Simulation summary

r2SCAN+rVV10 gives PS2Se2Y [P-1] a single-crystal elastic constant C11 of 73.9 GPa, a single-crystal elastic constant C12 of 15.6 GPa, a single-crystal elastic constant C13 of 13.8 GPa, a single-crystal elastic constant C22 of 61.9 GPa, a single-crystal elastic constant C23 of 12.0 GPa and a single-crystal elastic constant C33 of 24.6 GPa. r2SCAN predicts that AgMg6Pd2 [P-3m1] has an average Bader volume per Mg atom of 7.2 Å3, an average Bader volume per Pd atom of 44.2 Å3 and an average Bader volume per Ag atom of 29.9 Å3.